Calculated properties

Calculations on interstitial H in the GeO<sub>2</sub>/Ge(110) interface region (5.6 Å from interface 2 in a-GeO<sub>2</sub>, bonded to 1 O for q = +1 and to 1 O for q = -1) with HSE06 (remark: one site in one model; its rebonding leaves an atom further out short of a bond; the H stays a proton, with its electrons on the stack's own atoms; this method missed its lab check; includes rebonding) yield a mass-weighted displacement ΔQ between the charge states (+1/-1) of 13.0 amu^½ Å.
Calculations on an In atom (bonded to 6 O; 3.93 Å from the defect) at an O vacancy (charge +2; the missing O was bonded to 2 In and 1 Ga; nearest metals Ga at 2.0 Å, In at 2.2 Å, In at 2.6 Å, In at 3.0 Å and Ga at 3.4 Å) in a-InGaO (In:Ga = 2:1) with r2SCAN (remark: such values missed their lab check, which had only other elements; a learned potential made the glass) yield a quadrupole coupling C_Q of ¹¹⁵In of -142 MHz and a field-gradient asymmetry η of 0.62.
Calculations on a free-standing 0.56 nm diameter [10-10] nanowire of Al3Ir in P63/mmc (12 atoms per repeat, as Al9Ir3) with PBEsol on rescaled r2SCAN geometries (remark: not checked against measurements; partly reconstructed from the ideal cut) yield an excess energy over the bulk crystal (0 K) of 1.262 eV/atom and an excess energy per nominal surface area (0 K) of 1.86 J/m².
With ωB97X-D3(BJ), we obtain for the homogeneous gas-phase protolytic reaction between AlF<sub>3</sub> and PH<sub>3</sub> producing Al(PH<sub>2</sub>)F<sub>2</sub> and HF a Al-P distance (new bond in the first product) of 2.28 Å, a Al-P Mayer bond order (new bond in the first product) of 1.14, a Hirshfeld charge on the Al in the first product of 0.65 e, a H-F distance (new bond in the second product) of 0.93 Å and a H-F Mayer bond order (new bond in the second product) of 0.97.
Calculations on the Al(C<sub>2</sub>H<sub>5</sub>)<sub>3</sub>* + CuI* → Al(C<sub>2</sub>H<sub>5</sub>)<sub>3</sub>I* + Cu* reaction on η2-phase CuAl(001) (Al/Cu-terminated, b < c < a) with harmonic transition-state theory on rev-vdW-DF2 (remark: this method missed its lab check on barriers; only an estimate, as no saddle converged) yield a log10 of the forward rate constant in s⁻¹ (200 °C, per site at unit coverages) of 6.1, a log10 of the forward rate constant in s⁻¹ (300 °C, per site at unit coverages) of 7.3, a log10 of the forward rate constant in s⁻¹ (400 °C, per site at unit coverages) of 8.1 and a log10 of the backward rate constant in s⁻¹ (300 °C, per site at unit coverages) of 13.0.
Calculations on the second intermediate in the aqueous cleavage of the Si-N bond of Si(OH)3-NHSiH3 (a cluster model of silicon nitride) by HF2⁻ (4 further explicit waters, etchant at 1 mol/L, associative path; at this point: adduct) with B3LYP-D4/C-PCM yield a Si-N distance (bond to the leaving group) of 1.979 Å, a Si-F distance (new bond) of 1.708 Å and an angle between the new bond and the bond to the leaving group of 175 degrees.
With transition-state theory with Eckart tunneling on ωB97M-V//ωB97X-D3(BJ), we obtain for the reaction NbBr<sub>5</sub>(g) + Si<sub>2</sub>Cl<sub>6</sub>(g) → Nb(SiCl<sub>3</sub>)Br<sub>4</sub>(g) + SiBrCl<sub>3</sub>(g) (remark: not checked against measurements) a log10 of the rate constant in cm³ molecule⁻¹ s⁻¹ (100 °C, high-pressure limit) of -41.1, a log10 of the rate constant in cm³ molecule⁻¹ s⁻¹ (200 °C, high-pressure limit) of -35.8, a log10 of the rate constant in cm³ molecule⁻¹ s⁻¹ (300 °C, high-pressure limit) of -32.4 and a log10 of the rate constant in cm³ molecule⁻¹ s⁻¹ (400 °C, high-pressure limit) of -29.9.
Calculations on the recoil ejection of Br from the surface of initially bare amorphous HfO<sub>2</sub>, then with 0.8 HBr per nm² added (single trajectory, topmost Br bonded to 1 surface Hf atom and given 5.534 eV of kinetic energy along the outward normal, 1.19 nm² supercell, T = 0 K) with r2SCAN molecular dynamics (remark: the fragment may still share charge with the slab where its flight was stopped; a learned potential made the glass) yield a rise of the Br (at 14.8 fs) of 0.53 Å, a rise of the Br (at 29.8 fs) of 1.02 Å, a rise of the Br (at 47.8 fs) of 1.54 Å, a rise of the Br (at 65.8 fs) of 2.01 Å, a rise of the Br (at 86.8 fs) of 2.51 Å and a rise of the Br (at 110.8 fs) of 3.03 Å.
Calculations on a Bi-for-Se substitution in monoclinic arsenic triselenide (4e Wyckoff site, 2 As neighbours, mean distance 2.45 Å) with r2SCAN+rVV10 yield a unpaired electrons (charge +3) of 0.0, a unpaired electrons (charge +2) of 1, a unpaired electrons (charge +1) of 0.0, a unpaired electrons (charge 0) of 1, a unpaired electrons (charge -1) of 0.0 and a local moment on the Bi atom (charge +2, in its PAW sphere) of 0.12 μB.
With PBE0-D3(BJ)//ωB97X-D3(BJ), we obtain for the reactant complex of the gas-phase ligand exchange SiH2I2 + AlI3 → SiHI3 + AlHI2 (singlet) (remark: not checked against measurements) an enthalpy at 298 K relative to the separated reactants of -47.3 kJ/mol.
Calculations on the band of the O-H stretch of OH bonded to three La (one mode per cell) at the reacting site after the step O-H* + HfCl4 → O-HfCl3* + HCl on hydroxylated hexagonal La2O3(0001), with 10.0 OH per nm² (1.2 nm² cell) with r2SCAN+rVV10 (remark: such values missed their lab check in r2SCAN+rVV10; one of several forms of this termination; the product may have lower forms) yield a harmonic wavenumber of 3763 cm-1, an anharmonic wavenumber (Morse estimate) of 3572 cm-1 and a harmonic wavenumber with D in place of H of 2740 cm-1.
With PBEsol ΔSCF on r2SCAN+rVV10 geometries, we obtain for an N atom (in C12H33HfN4; bonded to H, 2 C and Hf; donating an H bond to O) of reacted Hf(NEtMe)4 (turned into C12H33HfN4 (with H from the slab, on O)) on hydroxylated (111)-oriented slab of bixbyite In<sub>2</sub>O<sub>3</sub> with 3.4 bridged OH groups per nm² (areal coverage of 0.56 per square nanometer) (remark: its lab check passed, but had no case like this; other products may be lower) a core-level N 1s binding energy (from the vacuum level of the adsorbate-free surface, calibrated to one measured line) of 404.12 eV.
With RPBE//rev-vdW-DF2, we obtain for the reaction NiCp(NO)* → Ni(NO)* + (Cp)* on Al/Ni-terminated NiAl(110) precovered with 12.8 Al per nm² (periodic surface cell of 0.94 square nanometres) (remark: the surface itself rearranges; the top lies below the separated reactants or products) an activation barrier from the adsorbed reactant of -0.03 eV and an energy of the transition state relative to the gas-phase reactant of -1.80 eV.
With HISS + one-dimensional multiphonon theory with HSE06 coupling, we obtain for a Hf-for-Ga substitution complexed with a missing Ga atom in beta-gallium oxide in #12 (Ga sites: CN = 4 to O, d<sub>avg</sub> = 1.84 Å, and CN = 4 to O, d<sub>avg</sub> = 1.84 Å, M = 1 μB (q = -1), 0 μB (q = -2), metastable at q = -2) (remark: it has rearranged away from the named sites; one charge is never the lowest (negative U); the host also self-traps holes; from an extrapolated curve; other routes probably dominate; such values missed their lab check badly, and real capture can be far faster) a direct multiphonon capture cross-section at 300 K (hole capture at charge -2) of 2e-17 cm².
With HSE06 on r2SCAN geometries, we obtain for an O atom (bonded to 4 In at 2.09 to 2.32 Å) in amorphous In-Zn oxide (In:Zn = 1:1) (defect-free, quenched sample 5) (remark: such values missed their lab check; a learned potential made the glass) a quadrupole coupling C_Q of ¹⁷O of 2.86 MHz.
With HISS, we obtain for a Si dangling bond (backed by two Si and one Ge, a model of the Pb1 centre) with added F near the interface of SiO<sub>2</sub> on Si<sub>0.75</sub>Ge<sub>0.25</sub>(001) coherently strained to Si (z = 1.0 Å into Si<sub>0.75</sub>Ge<sub>0.25</sub>, with z = 0 at interface 1) (remark: one site in one model; shallow levels aren't counted; a lower structure may be missing) a stable charge across the gap of Si0.75Ge0.25 of 0.00 e.
Calculations on an O atom (neighbours Ga at 1.91 Å (which has 5 O), Ga at 2.02 Å (5 O), In at 2.05 Å (6 O), In at 2.23 Å (6 O)) in a-InGaO (In:Ga = 1:5) (sample 3, generated by quenching, no defect introduced, smeared by 1 eV, energy axis anchored to the peak position measured for ZnO) with r2SCAN with a full core hole (remark: not checked against measurements; a learned potential made the glass) yield a peak cross-section of the O K-edge absorption (1st of 3 peaks) of 1.07 Mb, a peak cross-section of the O K-edge absorption (2nd of 3 peaks) of 0.73 Mb and a peak cross-section of the O K-edge absorption (3rd of 3 peaks) of 0.90 Mb.
With r2SCAN+rVV10, we obtain for the reaction Ge-Se + HF → Ge-F + H-Se of one molecule with one Ge-Se bond in glassy GeSe<sub>2</sub> (attack at the Ge of one GeSe4 unit, 2.41 Å bond taken as typical, leaving Se shared by 2 Ge with a bridging angle of 103°) (remark: not checked against measurements; a learned potential made the glass; includes a lasting rearrangement of the glass) an energy of the molecule beside the bond before it reacts (relative to the free gas and the empty glass) of -0.30 eV.
Calculations on the reaction Al-O + H2 → Al-H + H-O of one molecule with one Al-O bond in glassy HfAl<sub>2</sub>O<sub>5</sub> (for one 1.66 Å Al–O bond chosen for its low-energy transition state, attacked Al coordinated by 4 O, leaving O by 2 Al, Al–O–Al angle 139°) with PBE0-D3(BJ) on r2SCAN+rVV10 geometries (remark: barely checked against measurements; a learned potential made the glass; other bonds change too; probably about 0.2 eV too low, to judge by coupled cluster on molecules; the search is unsure in glasses with a metal; the attacked bond doesn't fully break) yield a transition-state energy (relative to the free gas and the empty glass) of 1.05 eV and an activation barrier (from the molecule's lowest state beside the bond) of 0.60 eV.
With rev-vdW-DF2, we obtain for the reaction Ti(CH3)2Cp2* + H* → Ti(CH3)Cp2* + CH4* on Si/Ti-terminated C54-TiSi2(131) (axes a < b < c) (remark: this method missed its lab check; only an estimate, as no saddle converged) an activation barrier from the separately adsorbed reactants of 1.05 eV.
With r2SCAN + T-matrix and Boltzmann transport, we obtain for a Cr-for-Al substitution in wurtzite aluminum nitride (q = -1, 4 unpaired e⁻, directional avg., excl. free-carrier scattering) (remark: this method missed its lab check on dopants that give free carriers; the defect's scattering is probably a little low; leaves out scattering by the defect's spin or reorientation) a lattice thermal conductivity at 300 K (1e17 defects/cm³) of 342 W/(m K), a lattice thermal conductivity at 300 K (1e18 defects/cm³) of 329 W/(m K), a lattice thermal conductivity at 300 K (1e19 defects/cm³) of 269 W/(m K), a lattice thermal conductivity at 300 K (1e20 defects/cm³) of 136 W/(m K) and a lattice thermal conductivity at 300 K (1e21 defects/cm³) of 41.7 W/(m K).
With r2SCAN, we obtain for Ca migration by the vacancy mechanism in TaN in P-6m2 (on Ta's site, paired with a vacancy of Ta) (remark: a structure wasn't relaxed in its final electronic state) a Bader charge of Ca (at the transition state) of 1.27 e, a magnetic moment of Ca (at the transition state) of 0.09 μB, a relaxation volume (at the transition state) of 2.8 Å³, a shortest Ca-N distance (at the transition state) of 2.27 Å and a shortest Ca-Ta distance (at the transition state) of 2.85 Å.
Calculations on the gas-phase ligand-exchange reaction TaH<sub>2</sub>Br<sub>3</sub> + SiH<sub>4</sub> → TaH<sub>3</sub>Br<sub>2</sub> + SiH<sub>3</sub>Br with transition-state theory with Eckart tunneling on ωB97M-V//ωB97X-D3(BJ) (remark: not checked against measurements) yield a log10 of the reaction probability per collision (100 °C, high-pressure limit) of -15.2, a log10 of the reaction probability per collision (200 °C, high-pressure limit) of -12.9, a log10 of the reaction probability per collision (300 °C, high-pressure limit) of -11.3 and a log10 of the reaction probability per collision (400 °C, high-pressure limit) of -10.2.
Calculations on Gd on Hf's site in HfSiO4 in I41/amd with r2SCAN yield a distance from the Gd atom to its nearest neighbour, O (charge 0) of 2.17 Å and a displacement of the Gd atom from the lattice site (charge 0) of 0.09 Å.
Calculations on the gas-phase silylation Sc(Me-amd)Cp2 + SiH4 → Sc(SiH3)Cp2 + HMe-amd (HMe-amd: N,N'-dimethylacetamidine, Me-amd: N,N'-dimethylacetamidinate) with ωB97M-V//ωB97X-D3(BJ) (remark: not checked against measurements) yield a reaction enthalpy at 298 K of 180.5 kJ/mol, a Gibbs energy of reaction at 100 °C and 1 bar of 162.3 kJ/mol, a Gibbs energy of reaction at 200 °C and 1 bar of 156.7 kJ/mol, a Gibbs energy of reaction at 300 °C and 1 bar of 151.1 kJ/mol and a Gibbs energy of reaction at 400 °C and 1 bar of 145.3 kJ/mol.
Calculations on the etch step (*O)2SiF2 + SF4(g) → (*O)SiF3 + *OSF3 (SF4 breaking the Si-O back bond; once the site has reacted with 1 HF) on SiO<sub>2</sub> (amorphous, OH surface density 4.1/nm²) (cleavage of the 1.61 Å bond of the Si initially coordinated by F at 1.57 and 1.58 Å and O at 1.59 and 1.61 Å, cell area 1.45 nm²) with RPBE//r2SCAN+rVV10 (remark: r2SCAN+rVV10 missed its lab check on barriers; a higher saddle may lie on the way; a lower path may exist; one patch of a glass that a learned potential made; one site of one small amorphous model; the surface is metastable, as it has a lower form) yield an activation barrier (from the adsorbed state) of 1.15 eV, a transition-state energy (relative to the separated reactants) of 1.17 eV and a reverse barrier of 0.89 eV.
With r2SCAN, we obtain for Zn2SnO4 (P4122) with Hf on 6.25% of the Zn sites (1.5×10²¹ cm⁻³) (periodic array of neutral dopants, site beside 6 O, at the undoped r2SCAN lattice, site symmetry 2) (remark: the same calculation in HSE06 missed its lab check; another form is close in energy, and other methods may prefer it) a change from spin-orbit coupling in the optical effective mass (undoped host with as many electrons in rigid bands) of 0.0 %.
With HSE06-D3(BJ)//r2SCAN+rVV10 with a ωB97M-V cluster correction, we obtain for the etch step (*Si)(*SiH)2Si• + SF4(g) → (*Si)(*SiH)2SiF + SF3(g) (the dangling bond taking F from SF4) on Si(110), with one H on each top Si atom (1.25 nm² cell) (remark: not checked against measurements; its electronic state is in doubt) a reaction energy (from the separated reactants to the adsorbed products, before desorption) of -1.91 eV.
Calculations on an ordered monolayer of the sulfonic acid C6H6O3S (R-SO3H → RSO3* + H*, R = phenyl, H* on a surface anion) on bare tetragonal SrTiO3(001), SrO-ended with optB88-vdW on rev-vdW-DF2 geometries (remark: not checked against measurements; a small difference, which magnifies errors) yield a reaction energy per added molecule (on going from 2.20 to 3.30 per nm², negative if favourable) of -3.3 eV.
Calculations on the band of the Al-F stretch of F bonded to Al and Mo (mixed with the Mo-F stretch of F bonded to Mo; the higher in wavenumber of 2 such; one mode per cell) at the reacting site after the step MoF6 → MoF5* + F* on bare Al(111) (1.1 nm² cell) with r2SCAN+rVV10 (remark: such values missed their lab check in r2SCAN+rVV10; the product may have lower forms) yield a harmonic wavenumber of 594 cm-1.
Calculations on the band of the rock of CH3 bonded to C (mixed with the wag of CH2 bonded to C and Zn; the 2nd highest in wavenumber of 3 such; one mode per cell) at the reacting site after the step ZnEt2 → ZnEt* + Et* on clean Ir(111) (slab model with a cell area of 1.0 nm²) with r2SCAN+rVV10 (remark: not checked against measurements; noisy force constants; the product may have lower forms) yield an infrared intensity (per cell, field normal to the surface) of 49 km/mol.
With rev-vdW-DF2, we obtain for adsorbed I atom on the Si-terminated (111) surface of NiSi<sub>2</sub> carrying 15.6 preadsorbed Si per nm² (periodic surface cell of 1.15 square nanometres) (remark: this method missed its lab check on clean surfaces) an adsorption energy (negative if bound) of -2.43 eV and a change in adsorption energy from the clean surface (positive if weaker) of 0.08 eV.